| compound | space group | system | functional | remark | result |
|---|---|---|---|---|---|
| SrZn2O3 | Immm, no. 71 | Pr at the Sr position | r²SCAN with HSE06 band edges | 4f levels left out | transition level above valence band (+1/0) 2.97 eV; transition level below conduction band (+1/0) 0.01 eV |
| KNbS2(0001) surface | P6_3/mmc, no. 194 | terminated by half a plane of K, with S beneath, from the bulk band edges | r2SCAN | - | ionization potential 1.9 eV |
| BaGa2Se4(001) surface | Cccm, no. 66 | terminated by half a plane of Ba, with Se beneath, from the bulk band edges | HSE06 | - | ionization potential 4.6 eV |
| Sm(IO3)3·2H2O(010) surface | P-1, no. 2 | terminated by half a plane of O, with half a plane of H, O, 2 H, half a plane of O and IO beneath, from the bulk band edges | r²SCAN+rVV10 | 4f levels left out | ionization potential 8.0 eV |